Compound & Symmetry & Case & Theory & Remark & Result \\
\hline
monoclinic Ti10FeSb5 & C2 & neutral Ti-site vacancy (V_Ti) (15-fold site), 32-atom supercell & PBEsol & doubtful & net magnetic moment of the simulation cell (spin only) 0.000 Bohr magnetons \\
cubic Ag4TeO4S & P213 & Mn dopant on an Ag site (Mn_Ag) (6-fold site), 1 of 16 replaced & PBEsol+SOC & doubtful: the moment doesn't fit the electron count, so bands are partly filled on this k-mesh & net magnetic moment of the simulation cell (spin only) 4.251 Bohr magnetons; largest local magnetic moment (spin contribution) 4.113 Bohr magnetons; largest orbital moment magnitude on any atom 0.019 Bohr magnetons \\
rhombohedral La2ScAlO6 & R3 & neutral Al self-interstitial (Al_i), 30-atom supercell & PBEsol & doubtful & net magnetic moment of the simulation cell (spin only) 0.279 Bohr magnetons; largest local magnetic moment (spin contribution) 0.067 Bohr magnetons \\
rhombohedral Ra2AsI & R-3m & neutral I-site vacancy (V_I), 28-atom supercell & TASK & - & net magnetic moment of the simulation cell (spin only) 1.007 Bohr magnetons; largest local magnetic moment (spin contribution) 0.012 Bohr magnetons \\